{"compound": "reaction Al(CH3CH(CH2)CH3)(CH3CH(CH3)O)* → Al(CH3CH(CH2)CH3)* + CH3CH(CH3)O* on Al-terminated γ-TiAl(110)", "method": "harmonic transition-state theory on RPBE//rev-vdW-DF2", "decadic logarithm of the forward rate coefficient in s⁻¹ at 200 °C": 5.7, "decadic logarithm of the forward rate coefficient in s⁻¹ at 300 °C": 6.8, "decadic logarithm of the forward rate coefficient in s⁻¹ at 400 °C": 7.6, "log10 kb (s⁻¹ per site, unit coverages) at 300 °C": 7.6}
{"compound": "reaction Ir(cod)(Cp)* + H* → Ir(cod)* + CpH* on Ir(211)", "system": "cod: 1,5-cyclooctadiene", "method": "harmonic transition-state theory on RPBE//rev-vdW-DF2", "remark": "the path may rise further; only an estimate, as no saddle converged", "log10 of the forward rate coefficient in s⁻¹ per surface site at 200 °C, for unit coverages of the reactants": 11.0, "log10 of the forward rate coefficient in s⁻¹ per surface site at 300 °C, for unit coverages of the reactants": 11.3, "log10 of the forward rate coefficient in s⁻¹ per surface site at 400 °C, for unit coverages of the reactants": 11.5, "log10 kb (s⁻¹ per site, unit coverages) at 300 °C": -15.8}
{"compound": "the reaction cyclo[C(CHCH)CHCHCHCHCH]* → cyclo[C(CHC)CHCHCHCHCH]* + H* on Ru(10-11)", "method": "harmonic transition-state theory on RPBE//rev-vdW-DF2", "decadic logarithm of the forward rate coefficient in s⁻¹ at 200 °C": 9.2, "decadic logarithm of the forward rate coefficient in s⁻¹ at 300 °C": 9.9, "decadic logarithm of the forward rate coefficient in s⁻¹ at 400 °C": 10.4, "log10 kb (s⁻¹ per site, unit coverages) at 300 °C": 6.2}
{"compound": "conversion of surface-bound cyclo[C(CH2)CHCHCHCH] to cyclo[C(CH)CHCHCHCH] by O adatoms, with OH* as co-product, on Rh(111)", "method": "harmonic transition-state theory on r2SCAN+rVV10//rev-vdW-DF2", "remark": "the same calculation in rev-vdW-DF2 missed its lab check on barriers; the slab's lower magnetic state isn't used", "log10 of the forward rate coefficient in s⁻¹ per surface site at 200 °C, for unit coverages of the reactants": -4.1, "log10 of the forward rate coefficient in s⁻¹ per surface site at 300 °C, for unit coverages of the reactants": -1.1, "log10 of the forward rate coefficient in s⁻¹ per surface site at 400 °C, for unit coverages of the reactants": 1.0, "log10 kb (s⁻¹ per site, unit coverages) at 300 °C": 4.5}
{"compound": "N(CH3)3* + O* → CH3N(CH2)CH3* + OH* on Mo(110)", "method": "harmonic transition-state theory on r2SCAN+rVV10//rev-vdW-DF2", "remark": "the same calculation in rev-vdW-DF2 missed its lab check on barriers", "log10 of the forward rate coefficient in s⁻¹ per surface site at 200 °C, for unit coverages of the reactants": -1.4, "log10 of the forward rate coefficient in s⁻¹ per surface site at 300 °C, for unit coverages of the reactants": 1.0, "log10 of the forward rate coefficient in s⁻¹ per surface site at 400 °C, for unit coverages of the reactants": 2.6, "log10 kb (s⁻¹ per site, unit coverages) at 300 °C": 3.7}
{"compound": "the reaction CH3CH2CH2CH3* → CH3CH2CH2CH2* + H* on Pt(111)", "method": "harmonic transition-state theory on RPBE//rev-vdW-DF2", "remark": "the reactant is unbound in this method, so this means little", "decadic logarithm of the forward rate coefficient in s⁻¹ at 200 °C": 4.0, "decadic logarithm of the forward rate coefficient in s⁻¹ at 300 °C": 5.4, "decadic logarithm of the forward rate coefficient in s⁻¹ at 400 °C": 6.4}
{"compound": "Al(CH3)I2* → AlI2* + CH3* on Cu(111)", "method": "harmonic transition-state theory on rev-vdW-DF2", "remark": "this method missed its lab check on barriers", "decadic logarithm of the forward rate coefficient in s⁻¹ at 200 °C": -1.1, "decadic logarithm of the forward rate coefficient in s⁻¹ at 300 °C": 1.2, "decadic logarithm of the forward rate coefficient in s⁻¹ at 400 °C": 2.8, "log10 kb (s⁻¹ per site, unit coverages) at 300 °C": 10.5, "log10 of the reactive sticking probability at 300 °C": 0.0}
{"compound": "SiHI3(a) → SiI3(a) + H(a) step on the C49-TiSi2(021) slab terminated by Si (bulk cell with a < c < b)", "method": "harmonic transition-state theory on r2SCAN+rVV10//rev-vdW-DF2", "remark": "the same calculation in rev-vdW-DF2 missed its lab check on barriers", "decadic logarithm of the forward rate coefficient in s⁻¹ at 200 °C": 12.2, "decadic logarithm of the forward rate coefficient in s⁻¹ at 300 °C": 12.2, "decadic logarithm of the forward rate coefficient in s⁻¹ at 400 °C": 12.3, "log10 of the reactive sticking probability at 300 °C": -0.5}
{"compound": "surface dissociation step SiH2N(CH3)2* + * → SiHN(CH3)2* + H* on Ni/Si-terminated NiSi(111)", "method": "harmonic transition-state theory on r2SCAN+rVV10//rev-vdW-DF2", "remark": "the same calculation in rev-vdW-DF2 missed its lab check on barriers; the surface itself rearranges", "decadic logarithm of the forward rate coefficient in s⁻¹ at 200 °C": 7.4, "decadic logarithm of the forward rate coefficient in s⁻¹ at 300 °C": 8.3, "decadic logarithm of the forward rate coefficient in s⁻¹ at 400 °C": 8.9, "log10 kb (s⁻¹ per site, unit coverages) at 300 °C": 2.7}
{"compound": "C2H5* → CH3* + CH2* reaction on silicon-terminated PtSi(011) (axes b < a < c)", "method": "harmonic transition-state theory on rev-vdW-DF2", "remark": "this method missed its lab check on barriers", "decadic logarithm of the forward rate coefficient in s⁻¹ at 200 °C": -13.9, "decadic logarithm of the forward rate coefficient in s⁻¹ at 300 °C": -9.2, "decadic logarithm of the forward rate coefficient in s⁻¹ at 400 °C": -5.9, "log10 kb (s⁻¹ per site, unit coverages) at 300 °C": -6.9}
{"compound": "elementary step MoNF* → MoN* + F* on β-Mo2N(001) (Mo/N termination)", "method": "harmonic transition-state theory on optB88-vdW//rev-vdW-DF2", "remark": "the same calculation in rev-vdW-DF2 missed its lab check on barriers", "decadic logarithm of the forward rate coefficient in s⁻¹ at 200 °C": 0.7, "decadic logarithm of the forward rate coefficient in s⁻¹ at 300 °C": 2.8, "decadic logarithm of the forward rate coefficient in s⁻¹ at 400 °C": 4.3, "log10 kb (s⁻¹ per site, unit coverages) at 300 °C": 8.8}
{"compound": "surface dissociation step PF2* + * → PF* + F* on Al/Co-terminated CoAl(110)", "method": "harmonic transition-state theory on optB88-vdW//rev-vdW-DF2", "remark": "the same calculation in rev-vdW-DF2 missed its lab check on barriers", "decadic logarithm of the forward rate coefficient in s⁻¹ at 200 °C": 10.9, "decadic logarithm of the forward rate coefficient in s⁻¹ at 300 °C": 11.2, "decadic logarithm of the forward rate coefficient in s⁻¹ at 400 °C": 11.4, "log10 kb (s⁻¹ per site, unit coverages) at 300 °C": 10.3}
{"compound": "hydrogen transfer from adsorbed SiHBr3 to the Si-terminated (10-11) surface of hexagonal MoSi2 to form adsorbed SiBr3", "method": "harmonic transition-state theory on optB88-vdW//rev-vdW-DF2", "remark": "the same calculation in rev-vdW-DF2 missed its lab check on barriers; DFT didn't follow the whole path", "decadic logarithm of the forward rate coefficient in s⁻¹ at 200 °C": 9.5, "decadic logarithm of the forward rate coefficient in s⁻¹ at 300 °C": 10.0, "decadic logarithm of the forward rate coefficient in s⁻¹ at 400 °C": 10.4, "log10 of the reactive sticking probability at 300 °C": -1.6}
{"compound": "CHOH(ads) → HCO(ads) + H(ads) on the W(110) surface", "method": "harmonic transition-state theory on rev-vdW-DF2", "remark": "this method missed its lab check on barriers", "decadic logarithm of the forward rate coefficient in s⁻¹ at 200 °C": 8.0, "decadic logarithm of the forward rate coefficient in s⁻¹ at 300 °C": 8.9, "decadic logarithm of the forward rate coefficient in s⁻¹ at 400 °C": 9.5, "log10 kb (s⁻¹ per site, unit coverages) at 300 °C": -5.0}
{"compound": "the reaction Al(CH3)3* + ScI3* → Al(CH3)3I* + ScI2* on Al/Sc-terminated Al3Sc(111)", "method": "harmonic transition-state theory on rev-vdW-DF2", "remark": "this method missed its lab check on barriers; the saddle is only one stage's, and another may be higher; DFT didn't follow the whole path", "log10 of the forward rate coefficient in s⁻¹ per surface site at 200 °C, for unit coverages of the reactants": 2.9, "log10 of the forward rate coefficient in s⁻¹ per surface site at 300 °C, for unit coverages of the reactants": 4.9, "log10 of the forward rate coefficient in s⁻¹ per surface site at 400 °C, for unit coverages of the reactants": 6.3}
{"compound": "surface reaction Al(CH3)I2_ads → AlI2_ads + CH3_ads on Al3Ti(110), Al termination", "method": "harmonic transition-state theory on RPBE//rev-vdW-DF2", "decadic logarithm of the forward rate coefficient in s⁻¹ at 200 °C": 8.6, "decadic logarithm of the forward rate coefficient in s⁻¹ at 300 °C": 9.2, "decadic logarithm of the forward rate coefficient in s⁻¹ at 400 °C": 9.6, "log10 kb (s⁻¹ per site, unit coverages) at 300 °C": 9.8, "log10 of the reactive sticking probability at 300 °C": -0.2}
{"compound": "the reaction Al(CH3CH(CH2)CH3)2* + IrCl(CO)3* → Al(CH3CH(CH2)CH3)2Cl* + Ir(CO)3* on Al/Ir-terminated IrAl(110)", "method": "harmonic transition-state theory on rev-vdW-DF2", "remark": "this method missed its lab check on barriers; only an estimate, as no saddle converged", "log10 of the forward rate coefficient in s⁻¹ per surface site at 200 °C, for unit coverages of the reactants": 13.0, "log10 of the forward rate coefficient in s⁻¹ per surface site at 300 °C, for unit coverages of the reactants": 13.1, "log10 of the forward rate coefficient in s⁻¹ per surface site at 400 °C, for unit coverages of the reactants": 13.1}
{"compound": "surface reaction SiI2CH2CHCH2_ads → CH2CHCH2_ads + SiI2_ads on CoSi2(111), Si termination", "method": "harmonic transition-state theory on RPBE//rev-vdW-DF2", "decadic logarithm of the forward rate coefficient in s⁻¹ at 200 °C": 8.9, "decadic logarithm of the forward rate coefficient in s⁻¹ at 300 °C": 9.8, "decadic logarithm of the forward rate coefficient in s⁻¹ at 400 °C": 10.4, "log10 kb (s⁻¹ per site, unit coverages) at 300 °C": 9.4}